Simulation summary

Compound; Symmetry; Functional; Density of states within about 0.4 eV of the Fermi level [states/eV per atom]
AgCuIn4; Cccm; r²SCAN+SOC; 0.337